Computed values

α-cristobalite SiO2(101) with 4.9 single silanols per nm², reaction O-SiMe2(NMe2)* + iPrOH → O-SiMe2(OiPr)* + HNMe2 (co-reactant's ligand exchange; following O-H* + SiMe2(NMe2)2 → O-SiMe2(NMe2)* + HNMe2; the grafted Si is bonded to one O of the surface), 1.63 nm² cell by ωB97M-V//r2SCAN+rVV10 with a CCSD(T) cluster correction (remark: r2SCAN+rVV10 missed its lab check on barriers; a higher saddle may lie on the way) -> activation barrier relative to the adsorbed state 1.41 eV, apparent barrier referenced to separated reactants 0.50 eV, energy barrier of the reverse surface reaction, from adsorbed products 1.36 eV